Computed values

formula, system, method, remark, result
gas-phase reaction Zn(vinyl)2 → ZnH(vinyl) + C2H2, -, PBE0-D3(BJ), not checked against measurements, reaction enthalpy at 298 K 180.5 kJ/mol; ΔS_rxn at 298 K and 1 bar 134 J/(mol K)
the gas-phase reaction SiH3(OiPr) → SiH2 + iPrOH, -, ωB97M-V//PBE0-D3(BJ), not checked against measurements, reaction enthalpy at 298 K 308.7 kJ/mol; G(products) − G(reactants) at 298 K and 1 bar 263 kJ/mol; G(products) − G(reactants) at 500 K and 1 bar 231 kJ/mol; G(products) − G(reactants) at 700 K and 1 bar 199 kJ/mol
gas-phase reaction SiMe2(OMe)2 → SiHMe2(OMe) + HCHO, -, PBE0-D3(BJ), not checked against measurements, reaction enthalpy at 298 K 209.0 kJ/mol; ΔS_rxn at 298 K and 1 bar 162 J/(mol K)
gas-phase reaction Ta(OtBu)5 + H2O → Ta(OH)(OtBu)4 + tBuOH, -, ωB97M-V//PBE0-D3(BJ), not checked against measurements, reaction enthalpy at 298 K 8.3 kJ/mol; G(products) − G(reactants) at 298 K and 1 bar -6 kJ/mol; G(products) − G(reactants) at 500 K and 1 bar -18 kJ/mol; G(products) − G(reactants) at 700 K and 1 bar -31 kJ/mol
gas-phase reaction WOBr3 → WBr3 + O, -, ωB97M-V//PBE0-D3(BJ), not checked against measurements, reaction enthalpy at 298 K 656.5 kJ/mol
protolytic elimination of HI from TaI₅ + HCOOH to form Ta(HCOO)I₄ in the gas phase, -, CCSD(T)//ωB97X-D3(BJ), the same calculation in ωB97M-V missed its lab check on transition metals' reaction enthalpies, enthalpy of reaction at 298 K -28.6 kJ/mol
gas-phase reaction HfCpCl3 + Si(NH2)3 → HfCpCl2 + SiCl(NH2)3, "second reactant: a molecular model of a K centre, which is a threefold Si with an unpaired electron; surface modeled: silicon nitride", PBE0-D3(BJ)//ωB97X-D3(BJ), not checked against measurements; strong spin-orbit coupling is left out, enthalpy of reaction at 298 K -8.7 kJ/mol
gas-phase reaction SiH3OCH(CH3)2 → SiHOCH(CH3)2 + H2, -, PBE0-D3(BJ), not checked against measurements, "reaction enthalpy at 298 K 185.8 kJ/mol; ΔS_rxn (298 K, 1 bar) 109 J/(mol K)"
gas-phase reaction Pb(NEt2)2 → Pb(NHEt)(NEt2) + C2H4, -, ωB97M(2)//PBE0-D3(BJ), not checked against measurements, reaction enthalpy at 298 K 66.1 kJ/mol
gas-phase reaction Al(EtCp) → Al(CH3) + cyclo[C(CH2)CHCHCHCH], -, optB88-vdW//PBE0-D3(BJ), not checked against measurements, reaction enthalpy at 298 K 232.3 kJ/mol
gas-phase reaction La(OMe)3 → LaH(OMe)2 + HCHO, -, CCSD(T)//PBE0-D3(BJ), not checked against measurements, reaction enthalpy at 298 K 263.3 kJ/mol
gas-phase reaction TaEt5 → TaHEt4 + C2H4, -, r²SCAN-D4//PBE0-D3(BJ), not checked against measurements, reaction enthalpy at 298 K 108.4 kJ/mol